rev-vdW-DF2 predicts that atomic C adsorbed on Ru(10-15) precovered with 14.8 O per nm² (1.35 nm² cell) (remark: the surface itself rearranges; the layer rearranges into a higher form than its reference, and a lower one may exist; the search may have missed a lower arrangement of the layer) has a shortest bond from adsorbate C to surface Ru of 2.03 Å.